{"compound": "InP", "space_group": "R-3m", "measured": "InP (F-43m): electron mass = 0.077 m_e (conductivity)", "method": "PBE+D3(BJ)", "remark": "doubtful", "electron effective mass [m_e]": 0.26}
{"compound": "W₄S₅Se₃", "space_group": "P3m1", "system": "(0001) in-plane biaxial strain of -3%", "method": "DFT-LDA", "electron effective mass [m_e]": 0.48}
{"compound": "GeSi₂O₆", "space_group": "C2/c", "system": "lattice fixed to that of SnSi₂O₆", "method": "GLLB-SC", "electron effective mass [m_e]": 0.60}
{"compound": "4H-germanium carbide", "system": "(0001) in-plane biaxial strain of -2%", "method": "SCAN", "electron effective mass [m_e]": 0.34}
{"compound": "Cu₂InAlTe₄", "space_group": "I-4", "method": "revPBE", "electron effective mass [m_e]": 0.08}
{"compound": "Zn₄S₃O", "space_group": "Cm", "system": "(010) in-plane biaxial strain of +1.2%", "method": "GGA-PBEsol", "electron effective mass [m_e]": 0.15}
{"compound": "LiAuIn₂Se₄", "space_group": "I-4", "method": "GGA-PBE", "electron effective mass [m_e]": 0.06}
{"compound": "antifluorite potassium selenide", "system": "+3% biaxial strain in (001), no Poisson relaxation", "method": "r2SCAN meta-GGA", "electron effective mass [m_e]": 0.34}
{"compound": "PbPS₃", "system": "sheet, lattice fixed to that of SnPS₃", "method": "GGA-PBE", "electron effective mass [m_e]": 0.85}
{"compound": "ZrSi₄C₅", "space_group": "I-4", "method": "GGA-PBEsol", "electron effective mass [m_e]": 0.84}
{"compound": "Cd₃MnS₄", "space_group": "Amm2", "method": "GGA-PBEsol", "electron effective mass [m_e]": 0.11}
{"compound": "ZrSiC₂", "space_group": "P6₃mc", "system": "-0.75% [0001] uniaxial strain", "method": "optB88-vdW", "electron effective mass [m_e]": 0.50}